First-principles data

[hybrid DFT (HSE06)] low quartz (SiO2), Mg_Si-C_Si complex, ground-state structure at each charge state q (remark: depends on the cell's size; not checked against measurements): shift per unit pressure of the (0/-1) defect level measured from the valence band edge, E_T − E_V = 109 meV/GPa, rate of change with pressure of E_C − E_T for the (0/-1) level = -4 meV/GPa
[hybrid DFT (HSE06)] hexagonal La2O3, N_O-Al_La complex, ground-state structure at each charge state q (remark: an unsure charge correction; its two charges lie on unlike sites or axes; not checked against measurements): shift per unit pressure of the (+4/+2) defect level measured from the valence band edge, E_T − E_V = -32 meV/GPa, rate of change with pressure of E_C − E_T for the (+4/+2) level = 38 meV/GPa
[HSEsol] rhombohedral LaAlO3, Si_Al-Mg_Al complex, ground-state structure at each charge state q (remark: rough, as the host's stress is far from linear; not checked against measurements): shift per unit pressure of the (+1/0) defect level measured from the valence band edge, E_T − E_V = -5 meV/GPa, rate of change with pressure of E_C − E_T for the (+1/0) level = -6 meV/GPa